Computed values

When an O atom (bonded to 1 In, 1 Ga and 1 Zn; 2.77 Å from the defect) at interstitial H (charge -1; as a hydroxyl; nearest metals Ga at 2.4 Å, In at 2.6 Å, In at 2.7 Å, Ga at 2.7 Å and Ga at 2.9 Å) in low-density amorphous structure of InGaZnO4 at 5.53 grams per cubic centimetre is calculated with DFT (r2SCAN) (remark: not checked against measurements; a learned potential made the glass; metals trap two of the electrons, and in HSE06 such forms are almost never as stable as charge +1; without the cell's charged background, about 0.2 eV higher per unit of positive charge; with the core hole its sign may differ), the ΔE_B(O 1s, initial state) with respect to the pristine-film O average is -0.12 eV and the initial-state chemical shift of the O 1s XPS binding energy from the same atom's defect-free value is -0.18 eV.

We ran DFT (r2SCAN) on an O atom (bonded to 1 In and 3 Zn; 3.89 Å from the defect) at an O vacancy (charge +2; the missing O was bonded to 1 In, 1 Ga and 1 Zn; nearest metals In at 2.3 Å, Zn at 2.5 Å, Ga at 2.7 Å, In at 3.4 Å and In at 3.5 Å) in amorphous multicomponent oxide with In, Ga and Zn cations in a mole ratio of 1:1:4 (remark: not checked against measurements; a learned potential made the glass; without the cell's charged background, about 0.2 eV higher per unit of positive charge; with the core hole its sign may differ) and found that its ΔE_B(O 1s, initial state) with respect to the pristine-film O average is 0.18 eV and its initial-state chemical shift of the O 1s XPS binding energy from the same atom's defect-free value is 0.13 eV.